First-principles data

PBEsol on r²SCAN geometries predicts that Ruᵢ diffusion in Nb₄N₃ [I4/mmm] (remark: not checked against measurements) has a migration barrier in all three dimensions of 3.57 eV and a dissolution energy of Ru at the rate-limiting saddle point (reference: bulk ruthenium) of 8.86 eV.

HSE06 on r²SCAN geometries gives a Ga atom (bonded to 4 O; 3.61 Å from the defect) at an O vacancy (charge +2; the missing O was bonded to 3 In; nearest metals In at 1.9 Å, In at 2.3 Å, In at 2.3 Å, Ga at 3.0 Å and Ga at 3.5 Å) in a-InGaZnO₄ (cooling rate 3 K/ps) (remark: such values missed their lab check; a learned potential made the glass) a ⁷¹Ga QCC (C_Q) of -23.9 MHz.

TASK predicts that an O vacancy near the SiO₂/Si₀.₇₅Ge₀.₂₅(001) interface, Si₀.₇₅Ge₀.₂₅ coherently strained to Si (layer: amorphous SiO₂, distance from interface 2: 2.1 Å, bonded atoms: 2 Si) (remark: one site in one model; the same calculation in HSE06 missed its lab check) has a spacing of the (q/q−1) and (q+1/q) charge transition levels, U_eff = ε(q/q−1) − ε(q+1/q), at q = +1 of -2.03 eV.

r²SCAN+rVV10 predicts that 1-dimethylamino-2-propanol adsorbed on bare Cu(111) (coverage 1.14 per nm², intact) has a net charge of the adsorbed species by Bader partitioning of 0.03 e and a ΔWF on adsorption of -1.05 eV.

transition-state theory on rev-vdW-DF2//r²SCAN+rVV10 predicts that the reaction N-H* + PCl3 → N-PCl2* + HCl on amorphous Si2N2O with 1.7 NH2, 3.4 OH and 3.4 NH per nm² (1.18 nm² cell, gas at 10 Pa) (remark: this method missed its lab check on sticking probabilities; its edge-sharing tetrahedra may be unusually reactive; one patch of a glass that a learned potential made; the saddle covers only part of the step; the slab has a lower form) has an Arrhenius activation energy at 250 °C, relative to the adsorbed state of 0.89 eV, a log10 of the forward rate constant from the adsorbed state (s⁻¹) at 250 °C of 2.5 and a log10 of the reaction probability at 250 °C of -9.8.

rev-vdW-DF2 gives cyclo[CCHCHCHCH] adsorbed on Ni/Si-terminated NiSi(111) a net charge of the adsorbed species by Bader analysis of -1.21 e, a work function change upon adsorption at one adsorbate per 1.16 nm² of -0.50 eV and a top harmonic vibrational frequency of the adsorbed species of 3130 cm^-1.

RPBE gives BAs [F-43m] (in tension along [100], other stresses relaxed) a true stress at 15% tensile strain of 32.1 GPa, a true stress at 17.5% tensile strain of 36.1 GPa, a true stress at 20% tensile strain of 39.4 GPa, a true stress at 22.5% tensile strain of 42.0 GPa, a true stress at 25% tensile strain of 43.8 GPa and a true stress at 27.5% tensile strain of 44.9 GPa.

HSE06+rVV10 on r²SCAN+rVV10 geometries predicts that Pt on pristine free-standing 1L h-BN (single atom) (remark: not checked against measurements) has an Eb for penetration through the sheet, from the landing site of 6.11 eV.

PBEsol on r²SCAN geometries predicts that interstitial O (2.0 Å into the monoclinic HfO2(010) from the electrode's outer plane; nearest its centre are O at 0.0 Å, Hf at 2.0 Å and Ti at 2.1 Å) in a stack of monoclinic HfO₂(010) sandwiched between TiN(001) electrodes with an excess of 3.7 O atoms/nm² (remark: atoms' shifts narrowly missed their lab check; one small model of the interface; includes a wider rearrangement of the stack) has a defect-induced Hf 4f BE shift in the initial-state approximation (one atom, 2.0 Å from the defect center) of -0.43 eV, a defect-induced Ti 2p BE shift in the initial-state approximation (one atom, 2.1 Å from the defect center) of 0.37 eV, a defect-induced Hf 4f BE shift in the initial-state approximation (one atom, 2.2 Å from the defect center) of -0.49 eV, a defect-induced O 1s BE shift in the initial-state approximation (one atom, 2.4 Å from the defect center) of -0.06 eV, a defect-induced N 1s BE shift in the initial-state approximation (one atom, 2.5 Å from the defect center) of -0.06 eV and a defect-induced Ti 2p BE shift in the initial-state approximation (one atom, 2.5 Å from the defect center) of 0.45 eV.

r²SCAN+rVV10 predicts that Si₂Cl₆ on the (101) face of low-cristobalite SiO₂ bearing 4.9 single silanol groups per nm² (associative (non-dissociative) adsorption at 0.61 nm⁻²) (remark: this method missed its lab check) has an adsorption energy (negative if bound) of -0.60 eV.

r²SCAN gives an O atom (bonded to 2 Ga and 1 Zn; 3.11 Å from the defect) at an O vacancy holding one H (charge -1; as H on metal; the missing O was bonded to 1 Ga and 3 Zn; nearest metals Ga at 1.6 Å, Zn at 1.6 Å, Ga at 2.0 Å, Ga at 3.2 Å and Ga at 3.3 Å) in amorphous In-Ga-Zn oxide (In:Ga:Zn = 1:3:2) (remark: not checked against measurements; a learned potential made the glass; it may ionize in a larger cell; metals trap two of the electrons, and in HSE06 such forms are almost never as stable as charge +1; without the cell's charged background, about 0.2 eV higher per unit of positive charge; with the core hole its sign may differ) an initial-state O 1s core-level binding energy shift relative to the O average in the defect-free film of -0.23 eV and an initial-state ΔBE(O 1s) vs. the same atom without the defect of -0.17 eV.

PBEsol ΔSCF on r²SCAN+rVV10 geometries predicts that a surface O atom (bonded to 2 H and Hf; donating an H bond to O; 0.4 Å above the adsorbate-free surface's top heavy atom) beside intact adsorbed hexafluoroacetylacetone (enol) on (1̄11)-oriented monoclinic HfO₂ after surface hydroxylation (2.3 × 10¹⁴ terminal and 2.3 × 10¹⁴ bridging OH groups/cm²) (adsorbed at an areal density of 0.76/nm²) (remark: its lab check passed, but had no case like this; at best metastable, as a reacted form is lower; a bond of the surface opens) has an O 1s BE (vs. E_vac of the adsorbate-free surface, one-point calibration to experiment) of 538.43 eV and a XPS chemical shift of O 1s from the substrate component of 3.08 eV.